Simulation summary

crystal; system; method; remark; nearest-neighbor Si-N distance from the antisite atom [angstrom]; d_min(Si-Si) from the antisite atom [angstrom]; Bader charge of the Si antisite [e]; Voronoi volume of the Si antisite [Å^3]
Si substituting for Mo at the coincidence interface of tetragonal MoSi2(110) with N-terminated wurtzite AlN(000-1); most stable site, one antisite atom per 0.71 nm², matched at 4:9 surface cells, rotated by 0.1°, AlN strained by -2.8% and -3.1%; DFT (r2SCAN); an idealized interface, with no sites tried inside the AlN; 1.79; 2.46; 0.70; 12.3